Simulation summary

Task: estimate the HSE06 result for AlZr3C2N2 (space group No. 156).
Answer: calculated electronic band gap 0.00 eV

Task: estimate the HSE06 result for GaCuAuLa (space group No. 160).
Answer: calculated electronic band gap 0.00 eV